DFT results

0.5 ML O(3-fold hollow)/Mo(110)-(2×1), C atom (bonded to 3 H and N; one of 8 alike) of intact adsorbed Ti(NMe2)4, surface coverage 0.89 nm⁻² by RPBE ΔSCF on r²SCAN+rVV10 geometries (remark: not checked against measurements; at best metastable, as a reacted form is lower) -> core-level C 1s binding-energy shift (relative to C bonded to 3 H and N in gaseous Ti(NMe2)4, a mean over 8 such atoms, after adding the adsorbate-free surface's work function) -0.77 eV
β-gallium oxide, vacancy–C defect pair (v_{O}–C_{O}), first O site 3-coordinate by Ga, mean 1.91 Å, second O site 4-coordinate by Ga, mean 2.01 Å, spin-only moments 1 μB (charge +1) and 0 μB (charge 0), charge 0 in a higher-lying local minimum by DD-r²SCAN (remark: one charge is never the lowest (negative U); the host also self-traps holes; such values missed their lab check) -> free-to-bound emission linewidth at 0 K (hole capture in charge state 0) 0.59 eV